Calculated properties

- Mn4CoAl5 (P4/mmm): DFT-PBEsol cell volume per atom 12.4 A^3/atom
- NbWSe4 (Pmma): optB88-vdW cell volume per atom 22.0 A^3/atom
- Mg4ZnCdO6 (C2): MACE-MPA-0 (machine-learned potential) cell volume per atom 10.4 A^3/atom
- V5Cu (Cmmm): DFT-r2SCAN cell volume per atom 13.0 A^3/atom
- MoAl3Cu2 (Imm2): PET-OMat-S (machine-learned potential) cell volume per atom 14.1 A^3/atom
- Sc3AgRh2Ge3 (Amm2): DFT-HSE06 cell volume per atom 17.0 A^3/atom
- Al2BN3 (Amm2): optPBE-vdW cell volume per atom 11.6 A^3/atom
- LaTeO4F (C2/m): DFT-r2SCAN cell volume per atom 18.6 A^3/atom
- Bi2Sb2S2TeSe3 (Cm): rev-vdW-DF2 cell volume per atom 28.1 A^3/atom
- Ca2HfO4 (Pbam): DFT-HSE06 cell volume per atom 13.2 A^3/atom
- LuAlH6 (Fm-3m): DFT-PBEsol cell volume per atom 13.2 A^3/atom
- RuRhAl4 (Cmmm): DFT-PBEsol (remark: doubtful: it relaxed to a cell whose proportions differ from the given one's by over 8%) cell volume per atom 13.8 A^3/atom
- V2CdBr6 (C2/m): r2SCAN+D3(BJ) (remark: not the ground state) cell volume per atom 26.8 A^3/atom
- NbV3O10 (Pm): rVV10 cell volume per atom 13.1 A^3/atom
- V3Cr2 (I4/mmm): DFT-PBEsol cell volume per atom 12.1 A^3/atom
- Fe2P-type Pt2Ge (P-62m): DFT (LDA) cell volume per atom 15.0 A^3/atom